Calculated properties

At the r²SCAN + one-dimensional multiphonon theory with HSE06 coupling level, Ta at an interstitial site in wurtzite gallium nitride (P63mc, No. 186) (M_tot = 0 μ_B at q = +5, M_tot = 1 μ_B at q = +4) (remark: the same atoms are lower as another defect; an unsure charge correction; from an extrapolated curve; other routes probably dominate; such values missed their lab check badly, and real capture can be far faster) shows a direct MPE electron capture cross section at 300 K (initial charge +5) of 1.4e-20 cm². According to r²SCAN + one-dimensional multiphonon theory with HSE06 coupling, a Re-for-Sn substitution in rutile tin dioxide (P42/mnm, No. 136) (M_tot = 0 μ_B at q = +3, M_tot = 1 μ_B at q = +2) (remark: one charge would lose its carrier to a band; other routes probably dominate; such values missed their lab check badly, and real capture can be far faster) has a direct MPE electron capture cross section at 300 K (initial charge +3) of 2.2e-18 cm². According to HSE06 + one-dimensional multiphonon theory, Rh on Ti's site in rutile TiO2 (P42/mnm) (net spin 3 μB at charge +2 and 2 μB at charge +1) (remark: depends on the cell's size; the host also self-traps holes; from an extrapolated curve; other routes probably dominate; such values missed their lab check badly, and real capture can be far faster) has a direct nonradiative multiphonon hole capture cross section at T = 300 K, initial charge state +1 of 7.4e-18 cm², a direct nonradiative multiphonon hole capture cross section at T = 150 K, initial charge state +1 of 1.9e-18 cm², a direct nonradiative multiphonon hole capture cross section at T = 450 K, initial charge state +1 of 1.3e-17 cm², a hole capture coefficient Cp at 300 K by direct multiphonon capture, initial charge state +1 of 5.3e-11 cm³/s and a local Arrhenius activation energy of the cross-section for capturing a hole at charge +1, near 300 K of 0.04 eV. At the HISS + one-dimensional multiphonon theory with HSE06 coupling level, a Mg-for-In substitution next to an In vacancy defect in bixbyite indium oxide (Ia-3, No. 206) (at In sites with 6 O neighbors (average 2.18 Å) and 6 O neighbors (average 2.19 Å), spin moment 3 μB in the +1 charge state and 2 μB in the 0 charge state) (remark: the same atoms are lower as another defect; the host also self-traps holes; from an extrapolated curve; such values missed their lab check badly, and real capture can be far faster) shows a direct nonradiative multiphonon hole capture cross section at T = 300 K, initial charge state 0 of 4.9e-15 cm².